MACE-MPA-0 (machine-learned potential) run on ordered Sc0.6Ga0.2Al0.2N [Cm, No. 8] finished: energy of formation = -1.37 eV per atom
vdW-DF-cx run on Li2CuBi [Fm-3m] finished: energy of formation = -0.17 eV per atom
DFT (LDA) run on WAg [Cmme] finished: energy of formation = 0.31 eV per atom
DFT (LDA) run on AlCu [R-3m, No. 166] (remark: doubtful: it includes the strain energy of another functional's geometry) finished: energy of formation = -0.11 eV per atom [experiment: AlCu (C2/m): formation enthalpy -9.5 kcal/mol (298 K)]
LAK run on Sn5Si3 [P3m1] (remark: doubtful: it includes the strain energy of another functional's geometry) finished: energy of formation = 0.28 eV per atom
DFT-PBEsol run on TaNiSi2 [I4/mmm] finished: energy of formation = -0.26 eV per atom
DFT-PBE run on Sc5Co3Pt6Al7 [P-6, No. 174] finished: energy of formation = -0.79 eV per atom
DFT-PBE run on VNbO4 [Pc, No. 7] finished: energy of formation = -2.57 eV per atom
SevenNet-l3i5 (machine-learned potential) run on BaSrCuO3 [C2/m, No. 12], C2/m atomic arrangement with 56% mixed pairs finished: energy of formation = -2.01 eV per atom
DFT (LDA) run on Sr2SiN2Cl2 [C2/m, No. 12] finished: energy of formation = -1.81 eV per atom
WC run on MoZrN2 [Pnnm, No. 58] (remark: doubtful: it includes the strain energy of another functional's geometry) finished: energy of formation = -1.08 eV per atom
DFT-r2SCAN run on Hf5Nb3C8 [P4/mmm, No. 123], P4/mmm atomic arrangement with 17% mixed pairs (remark: doubtful: it includes the strain energy of another functional's geometry) finished: energy of formation = -0.96 eV per atom
revTPSS run on NaSnSb [P4/nmm] finished: energy of formation = -0.16 eV per atom
DFT-PBEsol run on CuZn3O4 [Imm2, No. 44] finished: energy of formation = -1.16 eV per atom
DFT-PBE run on DyFe8CuAl2 [I41/amd, No. 141] finished: energy of formation = -0.09 eV per atom
PET-MAD-S 1.6 (machine-learned potential) run on YAl2InN4 [P2/m, No. 10] finished: energy of formation = -1.06 eV per atom